First-principles data

Hf5NiSb3 [P63/mcm] | r²SCAN+rVV10 | E_form: -0.61 eV per atom